Calculated properties

According to HSE06, CsRb2TcO4 [I-42m] has an E_f of -1.58 eV/atom.
At the PBEsol level, Ni₅CuAl₄ [P4/mmm] shows an E_f of -0.55 eV/atom.
According to rev-vdW-DF2, an ultrathin sheet of ZrTiTe₄ [C2/m] (1-layer-thick film) has an E_f of -0.69 eV/atom.
At the r2SCAN+SOC level, LaPtSiGe [Amm2] shows an E_f of -1.04 eV/atom.
According to PBEsol, V₄C₃Si [P6₃/mmc] has an E_f of -0.59 eV/atom.
According to PBEsol, Cd₄ZnHgS₄Se₂ [Cm] has an E_f of -0.55 eV/atom.
According to LDA, Cu₂ZnBr₄ [I-42m] (remark: doubtful: it includes the strain energy of another functional's geometry) has an E_f of -0.70 eV/atom.
At the r2SCAN level, Ca₂NiO₄ [Fd-3m] shows an E_f of -1.98 eV/atom.